Computed values

1. CaGa3LaO7 (Cmm2), neutral oxygen vacancy (VO): DFT-HSE06 change of the net moment by a vacancy 0.00 μB
2. CsHgBi (P63/mmc): r²SCAN+rVV10 volume 42 Å³ per atom